{"compound": "Hf0.5Zr0.5O2:Er (Pca2₁, 6.25% cation-site substitution, 1.56% of O sites vacant for charge balance)", "system": "stress-free, one quasi-random Hf15Zr15Er2O63 cell", "method": "LDA", "mean static k value at fixed strain": 22.7, "εaa(0) at fixed strain, a being the long axis": 19.9, "static dielectric constant along b at fixed strain": 24.3, "εc at fixed strain (static, polar axis)": 24.0}
{"compound": "monoclinic Hf0.5Zr0.5O2, space group P21/c, with In on 3.12% and Ta on 3.12% of cation sites", "system": "stress-free, one quasi-random Hf15Zr15InTaO64 cell", "method": "PBEsol", "mean static k value at fixed strain": 19.6, "ε_min^S (static, smallest principal value)": 16.1, "intermediate principal clamped static permittivity ε^S": 20.4, "largest eigenvalue of the static dielectric tensor at fixed strain": 22.4}
{"compound": "Ba-doped monoclinic Hf0.5Zr0.5O2 (P21/c) with Ba on 6.25% of cation sites and charge-compensating vacancies on 3.12% of O sites", "system": "clamped to the polar phase's (001) plane at +2% biaxial strain, in its own lowest orientation, one quasi-random Hf15Zr15Ba2O62 cell", "method": "r²SCAN", "remark": "not checked against measurements", "mean static k value at fixed strain": 19.3, "εr,⊥ (static, clamped), long axis and twofold axis in the film's plane": 21.1, "ε∞ (mean)": 4.63, "ε_min^S (static, smallest principal value)": 16.6, "intermediate principal clamped static permittivity ε^S": 19.9, "largest eigenvalue of the static dielectric tensor at fixed strain": 21.4}
{"compound": "HfO2:Mg (Pca2₁, 6.25% cation-site substitution, 3.12% of O sites vacant for charge balance)", "system": "(001) film at 0% biaxial strain, one quasi-random Hf30Mg2O62 cell", "method": "r2SCAN+rVV10", "remark": "not checked against measurements", "mean static k value at fixed strain": 20.7, "through-thickness static dielectric constant at fixed strain": 22.3, "ε∞ (mean)": 4.59, "εaa(0) at fixed strain, a being the long axis": 18.3, "static dielectric constant along b at fixed strain": 21.5, "εc at fixed strain (static, polar axis)": 22.3}
{"compound": "(Al + Ta)-doped rutile TiO2 (8-f.u. cell, Ti sites substituted with 1 Al and 1 Ta)", "system": "lowest arrangement found, (110) film clamped to the lattice of IrO2, space group Cm, the ideal rutile cell's axes a ≤ b, single domain at 0 K and fixed strain", "method": "r2SCAN+rVV10 with PBEsol's Born charges and ε∞", "remark": "this method missed its lab check; for one orientation of the dopants; the cell is polar, so this may be a frozen ferroelectric's response; undoped rutile TiO2 comes out much too soft", "⟨εs⟩": 181, "static out-of-plane permittivity": 93.6, "εa(0)": 165, "b-axis static k value": 165, "c-axis static dielectric constant": 211}
{"compound": "tetragonal (P42/nmc) ZrO2 with La on 6.25% of the cation sites and compensating vacancies on 1.56% of the O sites, with the dopants filling adjacent cation planes in turn, normal to the polar phase's b axis", "system": "stress-free, Zr30La2O63 cell", "method": "PBEsol", "remark": "the same calculation in r2SCAN+rVV10 missed its lab check; the tetragonal cell is distorted, and is tetragonal only on average", "mean static k value at fixed strain": 44.5, "ε_min^S (static, smallest principal value)": 24.9, "intermediate principal clamped static permittivity ε^S": 50.6, "largest eigenvalue of the static dielectric tensor at fixed strain": 57.9}
{"compound": "TiO2 in its rutile form", "system": "(110) film strained 50% of the way to the lattice of WO2, space group Imma, the ideal rutile cell's axes a ≤ b, single domain at 0 K and fixed strain", "method": "r2SCAN+rVV10 with PBEsol's Born charges and ε∞", "remark": "this method missed its lab check; undoped rutile TiO2 comes out much too soft", "⟨εs⟩": 105, "static out-of-plane permittivity": 93.4, "εa(0)": 85.9, "b-axis static k value": 85.9, "c-axis static dielectric constant": 145}
{"compound": "HfO2:Y (Pca2₁, 6.25% cation-site substitution, 1.56% of O sites vacant for charge balance)", "system": "(111) film at -3% biaxial strain, one quasi-random Hf30Y2O63 cell", "method": "r²SCAN", "remark": "not checked against measurements", "mean static k value at fixed strain": 20.8, "through-thickness static dielectric constant at fixed strain": 22.4, "ε∞ (mean)": 4.66, "εaa(0) at fixed strain, a being the long axis": 18.1, "static dielectric constant along b at fixed strain": 21.6, "εc at fixed strain (static, polar axis)": 22.7}